Simulation summary

[r2SCAN] triclinic SrCaTi4O10 [P1], -2% biaxial strain in the (100) plane: calculated band-gap energy = 3.25 eV